Calculated properties

α-cristobalite SiO2(101) with 4.9 single silanols per nm², O atom (bonded to C and Al; accepting an H bond from O; one of 2 alike) of intact adsorbed Al(OiPr)3, coverage 0.61 per nm²
functional: HSE06 ΔSCF on r2SCAN+rVV10 geometries
remark: its lab check passed, but had no case like this
BE(O 1s) relative to E_vac of the surface prior to adsorption (single-line experimental calibration): 536.49 eV
O 1s BE shift from the substrate signal: -1.47 eV